DFT results

V_O in a-InGaZnO4, N = 168 atoms, sample 4 / r2SCAN (remark: a learned potential made the glass; not checked against measurements) / mean energy over all O sites, relative to the most stable form found (charge +2, each only locally relaxed): 1.64 eV / standard deviation of the energy over all O sites (charge +2, each only locally relaxed): 0.73 eV
interstitial hydrogen in amorphous indium gallium zinc oxide (In:Ga:Zn = 1:2:1), N = 171 atoms, sample 2 / r2SCAN (remark: a learned potential made the glass; not checked against measurements) / mean energy over all O sites, relative to the most stable form found (charge +1): 0.99 eV / standard deviation of the energy over all O sites (charge +1): 0.38 eV
oxygen vacancy in amorphous In–Ga–Zn–O (In:Ga:Zn = 4:2:3), N = 168 atoms, sample 1 / r2SCAN (remark: a learned potential made the glass; not checked against measurements) / mean energy over all O sites, relative to the most stable form found (charge +2, each only locally relaxed): 1.34 eV / standard deviation of the energy over all O sites (charge +2, each only locally relaxed): 0.58 eV